Simulation summary

Q: What does r2SCAN+U give for SrNiPdO4 in #74?
A: The hole mass (along a) is 0.81 m_e, the hole mass (along c) is 2.0 m_e and the hole mass (along b) is 4.3 m_e.

Task: estimate the r2SCAN+U+rVV10 result for V2O2(OH)3 in #8.
Answer: hole mass (at 3° from c) 4.4 m_e, hole mass (along b) 5.8 m_e and hole mass (at 3° from the normal to the bc plane) 22 m_e

In experiments on Si (Fd-3m), the hole mass is 0.49 m_e (300 K).
Task: estimate the r2SCAN result for Si in Imma.
Answer: hole mass (along c) 0.33 m_e, hole mass (along b) 0.38 m_e and hole mass (along a) 0.49 m_e

Q: What does r2SCAN give for AcNbON2 in #99?
A: The hole mass (in the ab plane) is 0.66 m_e.

Q: What does r2SCAN give for Sr2Cu2S3 in #12?
A: The hole mass (along b) is 0.70 m_e, the hole mass (at 3° from the normal to the bc plane) is 1.3 m_e and the hole mass (at 3° from c) is 3.3 m_e.

Q: What does r2SCAN+U give for ZnMn2(PO4)2·H2O in #14?
A: The hole mass (at 9° from c) is 18 m_e and the hole mass (along b) is 38 m_e.

Q: What does r2SCAN give for SrThV2O8 in #119?
A: The hole mass (in the ab plane) is 3.2 m_e and the hole mass (along c) is 5.3 m_e.

Task: estimate the r2SCAN+rVV10 result for Tl2PbUSe4 in #10.
Answer: hole mass (along b) 0.69 m_e, hole mass (along [101]) 9.9 m_e and hole mass (at 5° from [10−1]) 48 m_e

Task: estimate the r2SCAN result for Pr5O4(TeO3)2Br3 in #12.
Answer: hole mass (along b) 0.93 m_e and hole mass (at 8° from the normal to the bc plane) 24 m_e

Task: estimate the r2SCAN result for Na2(SH)I in #11.
Answer: hole mass (along b) 1.1 m_e, hole mass (at 3° from c) 1.2 m_e and hole mass (at 3° from the normal to the bc plane) 3.3 m_e

Q: What does r2SCAN+U give for LaCeBr5 in #11?
A: The hole mass (at 2° from a) is 2.4 m_e, the hole mass (along b) is 4.0 m_e and the hole mass (at 2° from the normal to the ab plane) is 18 m_e.

Q: What does r2SCAN+rVV10 give for Ba2CaP2 in P21/c?
A: The hole mass (at 2° from [101]) is 3.0 m_e, the hole mass (along b) is 3.5 m_e and the hole mass (at 9° from [10−1]) is 3.6 m_e.